Simulation summary

r2SCAN+D3(BJ)-ATM+SOC predicts that cubic Pd₇Sr [#225] (in the CaPd₇ lattice) has a DOS near E_F (about ±0.2 eV) of 1.233 states/eV per atom.

vdW-DF-C09 predicts that tetragonal AuLa₂LiO₂Se₂ [#115] has a formation energy of -2.32 eV per atom.

DFT-PBEsol gives monoclinic Al₂In₂N₃As [#6] a DOS near E_F (about ±0.2 eV) of 0.121 states/eV per atom.

DFT-HSE06 predicts that tetragonal AlHfC₂ [#123] has a lowest optical phonon frequency at Γ (imaginary shown as negative) of 190.7 1/cm.

GLLB-SC predicts that cubic ordered Ba₀.₂₅Sr₀.₇₅O [#221] has a calculated direct band gap of 5.465 eV.

DFT-PBEsol predicts that YScTi [I4mm] has a lowest optical phonon frequency at Γ (imaginary shown as negative) of 114.9 1/cm.

DFT-HSE06 predicts that BaCaAg4S4 [C2/m] has a calculated band-gap energy of 1.73 eV.

rVV10 predicts that BaO [P63mc] has an average volume per atom of 24.7 Å³ per atom.

DFT-PBEsol gives triclinic TlCaSbBr₃Cl₃ [#1] a hole effective mass (harmonic mean over directions) of 1.522 m_0, an isotropic shear modulus μ (Hill approximation) of 5.22 GPa, a Hill Young's modulus E_H of 14.07 GPa, a maximum zone-centre vibrational frequency of the computational cell of 236.2 1/cm, a ΔE_mix vs. P312 CaTlSbCl₆ and P312 CaTlSbBr₆ of 0.083 meV/atom and a Poisson's ratio ν_H in the Hill approximation of 0.347.

rev-vdW-DF2 gives monoclinic Ba₄P₂FBr [#10] (remark: doubtful) a conduction-band effective mass of 0.48 m_0.

MACE-MPA-0 (machine-learned potential) gives tetragonal CuMgN [#131] (remark: without LO-TO splitting) a maximum zone-center phonon frequency (no LO-TO splitting) of 855 1/cm.

HSE12 predicts that hexagonal BiFeV [#194] (remark: doubtful: the cell isn't fully relaxed) has a DOS near E_F (about ±0.2 eV) of 0.248 states/eV per atom, a spin polarization near E_F of -14.51 %, an elastic constant C11 of -1082 GPa, an elastic constant C12 of 1237 GPa, an elastic constant C13 of 118.6 GPa and an elastic constant C33 of 271.8 GPa.

DFT-PBEsol predicts that monoclinic NbLaCaBaO₆ [#8] (remark: doubtful: the cell and its end members may not have kept one structure) has a ΔE_mix vs. C2/m Ba₂LaNbO₆ and C2/m Ca₂LaNbO₆ of 11.96 meV/atom.

DFT-PBEsol predicts that tetragonal ZnBeTe₂ [#115] ([001] axis strained uniaxially by +1.5%) has an average volume per atom of 25.0 Å³ per atom.

DFT-r2SCAN predicts that orthorhombic ordered Mg₀.₅Zn₀.₅O [#59] (pressurized to 8 GPa) has a mean κ_lat (T = 300 K) of 19.10 W/mK and a mean phonon thermal conductivity κ_ph at room temperature, excluding phonon-isotope scattering of 19.55 W/mK.

MACE-MPA-0 (machine-learned potential) predicts that SrRuO3 [I4/mcm] (-1% uniaxial strain along [001]) has an elastic strain energy of 0.456 meV/atom and a uniaxial normal stress (compression negative) of -1.215 GPa.